Relaxed structures from a DFT study of the gas-phase ligand exchange RuF5 + SiH3N(CH3)2 → Ru(N(CH3)2)F4 + SiH3F

They can include metastable forms and fragments. Learned potentials proposed many of the starting structures.

The products' complex (2 C, 5 F, 9 H, 1 N, 1 Ru and 1 Si atoms, quartet), relaxed in ωB97X-D3(BJ):
19
pbc="F F F"
Ru -0.124 0.615 0.638
F -1.712 0.989 -0.234
F 0.128 2.473 1.029
F 0.831 1.316 -1.162
F 1.585 0.226 1.231
F -0.921 0.205 2.26
C 0.435 -2.313 0.819
H 0.074 -2.388 1.863
H 0.332 -3.291 0.327
H 1.485 -1.998 0.86
N -0.358 -1.308 0.153
C -1.544 -1.774 -0.525
H -1.366 -2.758 -0.985
H -1.869 -1.041 -1.273
H -2.355 -1.87 0.221
Si 1.242 2.944 -1.225
H 2.265 3.234 -0.21
H 1.851 2.978 -2.578
H 0.02 3.76 -1.208

The reactants' complex (2 C, 5 F, 9 H, 1 N, 1 Ru and 1 Si atoms, quartet), relaxed in ωB97X-D3(BJ):
19
pbc="F F F"
Ru -0.072 1.463 1.057
F -0.175 2.91 2.169
F 0.992 2.338 -0.169
F 1.42 0.816 1.926
F -1.585 1.977 0.139
F -1.134 0.404 2.154
C 1.485 -0.621 -0.431
H 1.908 -0.949 0.525
H 1.532 -1.442 -1.163
H 2.061 0.237 -0.802
N 0.061 -0.216 -0.246
C -0.518 0.11 -1.582
H -0.369 -0.747 -2.257
H -1.587 0.327 -1.484
H -0.01 0.994 -1.991
Si -0.857 -1.624 0.461
H -0.641 -2.685 -0.558
H -2.286 -1.278 0.523
H -0.223 -2.015 1.73
